[r²SCAN] AuGa on CdSe(000-1): interface energy = 0.38 J/m²
[r²SCAN] 4H-SiC(0001) contacted by ScPd: interface energy = 1.57 J/m²
[r²SCAN] Re2P on AlGaN2(000-1): interface energy = 2.30 J/m²
[r²SCAN] La5Si3 on Si(111), with segregated P: interface energy = -0.54 J/m²
[r²SCAN] Si(111) contacted by Zr2Si, with Te segregation: interface energy = 0.82 J/m²
[r²SCAN] Si(001) contacted by Ru2Si, with Ga segregation: interface energy = -0.19 J/m²
[r²SCAN] Si(111) contacted by ScNi: interface energy = -0.60 J/m²
[r²SCAN] Y2C on GaN(0001): interface energy = -1.38 J/m²
[r²SCAN] SiGe(110) contacted by HfRh: interface energy = 0.19 J/m²
[r²SCAN] Hf2Cu on ZnO(000-1): interface energy = -4.23 J/m²
[r²SCAN] GaN(10-10) contacted by V2C: interface energy = 1.36 J/m²
[r²SCAN] Ga2AsSb(001) contacted by TiN: interface energy = 1.28 J/m²
[r²SCAN] Si(111) contacted by YIn3: interface energy = 0.48 J/m²
[r²SCAN] 3C-SiC(110) contacted by Zr2Cu: interface energy = 1.35 J/m²
[r²SCAN] Ta2B on AlAs(001): interface energy = 1.48 J/m²
[r²SCAN] GaP(001) contacted by Ta5B6: interface energy = 1.40 J/m²